crystal; case; method; remark; result
sapphire (aluminum(III) oxide); Fe in an interstitial position (Fe_i), defect conc. 1E20/cm³, zero charge, 2 unpaired e⁻, temp. 300 K, relaxation-time approx.; HSE06 (partly with r²SCAN force constants) + T-matrix and Boltzmann transport; "the same calculation in r2SCAN missed its lab check; leaves out scattering by the defect's spin or reorientation; may not be converged in the phonon mesh"; "50% accumulation frequency of the lattice thermal conductivity 4.5 THz; phonon mean-free-path threshold below which 50% of heat conduction occurs 36 nm"
amorphous In-Ga oxide (In:Ga = 1:5); "O atom (bonded to 3 Ga; to 2 Ga without the defect; 3.55 Å from the defect) at an O vacancy (charge +2; the missing O was bonded to 3 Ga; nearest metals Ga at 1.4 Å, Ga at 2.2 Å, Ga at 2.4 Å, Ga at 3.4 Å and Ga at 3.5 Å)"; HSE06 on r²SCAN geometries; "such values missed their lab check; a learned potential made the glass; the structure isn't a minimum in HSE06; includes a lasting rearrangement of the glass"; ¹⁷O NMR quadrupolar coupling parameter C_Q 5.06 MHz